Task: estimate the r2SCAN+SOC result for SrCu2AsSb (P4/nmm).
Answer: average DOS within approximately ±0.4 eV of the Fermi level 0.339 states/eV per atom

Q: What does r2SCAN give for orthorhombic AgInSe2?
A: The enthalpy of formation is -0.53 eV atom⁻¹.
In experiments on AgInSe2 (I-42d), the formation enthalpy is -241.8 kJ/mol.